DFT results

YAl₃N₄ (No. 8), Na incorporated on the Al sublattice (Na_Al), chemically ordered alloy, 2a site, 4 N neighbors, mean bond length 1.95 Å
functional: r2SCAN
remark: this charge state isn't settled
distance from the Na atom to its nearest neighbour, N (charge +4): 2.25 Å
displacement of the Na atom from the lattice site (charge +4): 1.73 Å
distance from the Na atom to its nearest neighbour, N (charge +1): 2.18 Å
displacement of the Na atom from the lattice site (charge +1): 0.65 Å

clean (110) surface of molybdenum, full inhibitor layer of butanoic acid (bound by nPrCOOH → C4H7O* + O* + ½ H2), grafting density 3.9 molecules/nm², 1.54 nm² simulation cell
functional: r2SCAN+rVV10
remark: the first product reacted further
diameter of the widest opening once the most weakly held molecule is removed: 2.4 Å
fraction of the surface covered by the molecules' van der Waals spheres: 0.97
diameter of the widest opening: 0.7 Å
mean height of the molecules' top atoms above the surface: 5.7 Å

4H-SiC/SiO₂ heterostructure formed on the polar faces, Si atom (bonded to 4 C at 1.89 Å; 3.6 Å from the defect's centre; 5.7 Å into the 4H-SiC from the interface at the Si face (0001) of 4H-SiC) at interstitial H (charge -1; 2.5 Å into the 4H-SiC from the interface at the Si face (0001) of 4H-SiC) in a stack
functional: HSE06 ΔSCF
remark: atoms' shifts narrowly missed their lab check; one small model of the interface; the frozen core made Si's shifts 12% too large in test molecules
core-level Si 2p binding-energy shift (relative to the mean line inside the 4H-SiC without the defect): -0.36 eV

Co in fcc Rh (at the Σ5 (001) twist GB), dopant on Rh site, 1.38 dopant atoms/nm²
functional: PBEsol + Landauer transport
remark: the same calculation in r2SCAN missed its lab check on pure metals' clean boundaries; what a magnetic solute adds depends strongly on the functional; may not be converged
specific resistance added to the clean boundary's: 0.020 fΩ m²
specific resistance: 0.442 fΩ m²
mean electron reflection probability: 51.1 %
Landauer conductance per area: 1.157 ×10¹⁵ S/m²

reaction 17/4 TaSi2(s) + Ta(N(CH3)2)5(g) → 5/4 Si3N4(s) + 19/4 SiC(s) + 21/4 TaC(s) + 15 H2(g)
functional: optB88-vdW//rev-vdW-DF2
remark: this method missed its lab check, putting depositions too far uphill
electronic reaction energy: -10.09 eV
reaction free energy with each gas at 1 bar (200 °C): -20.59 eV
reaction free energy with each gas at 1 bar (300 °C): -22.10 eV
reaction free energy with each gas at 1 bar (400 °C): -23.64 eV

F atom elimination from BiF₃ upon gas-phase electron capture to leave the BiF₂⁻ anion
functional: r2SCAN-D4//ωB97X-D3(BJ)
remark: not checked against measurements; a ground state's spin is unsure
thermochemical threshold energy at 0 K: 2.69 eV

water-only wet etch step on an oxidized Ge nitride surface (cluster Ge(OH)₃-NHGe(OH)₃, Ge-N bond hydrolyzed), 3 additional explicit water molecules, pure water, associative mechanism
functional: LC-ωPBE-D3(BJ)/SMD//B3LYP-D4
remark: this method missed its lab check
Gibbs energy of the reactant complex relative to the separated reactants (25 °C): 9.0 kJ/mol
Gibbs energy of the first transition state relative to the separated reactants (Ge-O forms, 25 °C): 67.3 kJ/mol
Gibbs energy of the first intermediate relative to the separated reactants (adduct, 25 °C): 55.6 kJ/mol
Gibbs energy of the second transition state relative to the separated reactants (2 H transfers, 25 °C): 56.2 kJ/mol
Gibbs energy of the second intermediate relative to the separated reactants (adduct, 25 °C): 6.3 kJ/mol
Gibbs energy of the third transition state relative to the separated reactants (Ge-N breaks, 25 °C): 23.4 kJ/mol

low-density amorphous InGaZnO₄ (5.24 g/cm³), O atom (bonded to 1 In, 2 Ga and 1 Zn; to 2 Ga and 1 Zn without the defect; 3.46 Å from the defect) at interstitial H (charge -1; as a hydroxyl; nearest metals Ga at 2.5 Å, In at 2.8 Å, Zn at 3.1 Å, Ga at 3.2 Å and Zn at 5.4 Å)
functional: LAK on r2SCAN geometries
remark: such values missed their lab check; a learned potential made the glass; it may ionize in a larger cell; metals trap two of the electrons, and in HSE06 such forms are almost never as stable as charge +1; includes a lasting rearrangement of the glass
quadrupole coupling C_Q of ¹⁷O: -3.76 MHz

the gas-phase dissociative electron attachment e⁻ + Si(OH)(OEt) → Si(OEt) + OH⁻
functional: B2GP-PLYP-D3(BJ)//ωB97X-D3(BJ)
remark: not checked against measurements
thermochemical threshold energy at 0 K: 3.53 eV

w-GaN:In with In at 50% of cation sites, unstressed, one Ga₂₄In₂₄N₄₈ SQS, uniform polarity inversion across the flat-layer hexagonal state
functional: HSE06 on r2SCAN+rVV10 geometries
remark: not checked against measurements
switching barrier: 387.4 meV per formula unit

amorphous phase of Si₄O₅N₂, one Xe atom, static, min.-energy site, 1 cell, d(center–nearest atom) = 3.17 Å in pristine glass, min. contact d(Xe···O) = 3.25 Å
functional: r2SCAN+rVV10
remark: a learned potential made the glass
harmonic wavenumber of the guest with the glass held still (highest mode): 70 cm-1
harmonic wavenumber of the guest with the glass held still (2nd highest mode): 60 cm-1
harmonic wavenumber of the guest with the glass held still (3rd highest mode): 50 cm-1

aluminum (No. 225), yttrium replacing aluminum at the pure edge (1/2)⟨110⟩ dislocation, dislocation with b = 1/2⟨110⟩ lying along ⟨112⟩ in the (111) slip plane, defect–image distance 9.8 Å along the line
functional: r2SCAN on PBEsol geometries
remark: this method missed its lab check
binding energy to the dislocation (positive if they attract): 1.18 eV

Cl substituting for Ti at the coincidence interface of C54 TiSi2(001) with Ru(0001), 1 solute atom per 0.79 nm², 1:3 surface cell match, 29.9° rotation, Ru strained by 2% and 1.4%, a < b < c setting
functional: PBEsol
remark: the same calculation in r2SCAN missed its lab check; an idealized interface, with no sites tried inside the Ru; the conductor would break within itself first
Rice-Wang change in the work of separation per solute atom (negative if embrittling) (solute on the Ru fracture surface): -4.97 eV

gaseous Fe(C2H4)(CO)3, name: tricarbonyl(ethylene)iron
functional: ωB97M-V//ωB97X-D3(BJ)
remark: a ground state's spin is unsure
electronic energy of the singlet relative to the triplet: 0.13 eV

slab of GaN(101̄0) with one NH₂ adsorbed at each top-layer Ga site and one H at each top-layer N site, etch step *Ga + *NH2 + HF(g) → *Ga-F + NH3(g) (HF turning NH2 into NH3), 0.99 nm² surface cell
functional: r2SCAN+rVV10
remark: the saddle covers only a later part of the step
zero-point correction to the activation barrier (from the start of the path): 0.02 eV
zero-point correction to the transition-state energy (relative to the separated reactants): 0.14 eV

InAs (F-43m) with Si replacing 3.12% of the As atoms (5.6×10²⁰ cm⁻³), regular array of uncharged dopant atoms, r2SCAN+rVV10-optimized cell of the undoped host, spin-orbit effects omitted
functional: TASK on r2SCAN geometries
remark: not checked against measurements
Fermi level below the valence band edge: 0.178 eV
Fermi level below the conduction band edge: 0.838 eV

bare c(4×4)β-reconstructed GaAs(001) surface, reaction 2 As (top layer) → As2(g) + a dimer vacancy (desorption of a group V dimer) at the two atoms of one dimer (bare As and bare As), middle dimer in its block, cell area 1.28 nm²
functional: RPBE//r2SCAN+rVV10
remark: not checked against measurements; for the first to leave a perfect terrace
reaction energy (to the separated products): 3.61 eV

β-gallium oxide (No. 12), Mn incorporated on the Ga sublattice (Mn_Ga), Ga sublattice position coordinated by 6 O atoms, mean separation 2.00 Å, total spin magnetization 4 μB (charge state 0), 5 μB (charge state -1)
functional: HISS
remark: such values missed their lab check
vertical photoionization energy (electron release from charge -1): 3.17 eV

single lithium adatom on suspended monolayer MoTe₂ (1H polytype) without defects
functional: rev-vdW-DF2 on r2SCAN+rVV10 geometries
remark: not checked against measurements
barrier to pass through the sheet from where it lands: 1.48 eV

the transition state of the gas-phase reaction Hf(N(CH3)2)3Cp + SiH3NHSiH3 → Hf(N(SiH3)2)(N(CH3)2)3 + CpH, singlet path; second reactant: a molecular model of an imide bridge; surface modeled: silicon nitride
functional: ωB97X-D3(BJ)
H-C distance (forming bond): 1.34 Å
H-C Mayer bond order (forming bond): 0.57

Br atom elimination from TaClBr₄ upon gas-phase electron capture to leave the TaClBr₃⁻ anion
functional: B2GP-PLYP-D3(BJ)//ωB97X-D3(BJ)
remark: not checked against measurements
thermochemical threshold energy at 0 K: 1.14 eV

gas-phase reaction BH2Br → BHBr + H
functional: a collision-limit estimate on ωB97M(2)//PBE0-D3(BJ)
remark: not checked against measurements
log10 of an upper bound on the high-pressure rate constant in s⁻¹ (200 °C): -31.4
log10 of an upper bound on the high-pressure rate constant in s⁻¹ (300 °C): -22.9
log10 of an upper bound on the high-pressure rate constant in s⁻¹ (400 °C): -17.0

bare C54-TiSi2(001), C atom (in C2H6Ga; bonded to 3 H and Ga, and to Ti of the surface; one of 2 alike) of reacted GaMe3 (split into C2H6Ga (on Si and Ti) and CH3 (on Si and Ti)), coverage 0.64 per nm²
functional: RPBE ΔSCF on r2SCAN+rVV10 geometries
remark: not checked against measurements; the thin slab distorts; the surface is metastable, as it has a lower form; other products may be lower
core-level C 1s binding-energy shift (relative to C bonded to 3 H and Ga in gaseous GaMe3, after adding the adsorbate-free surface's work function): -1.45 eV

2H-molybdenum disulfide (No. 194), O incorporated on the S sublattice paired with a S-site vacancy (O_S–V_S), 2H polytype, at the measured lattice, charge 0, C3v symmetry, local vibrational mode: the highest of 2
functional: r2SCAN
isotope shift of the harmonic wavenumber (¹⁸O in place of ¹⁶O at the defect's O): -26.3 cm-1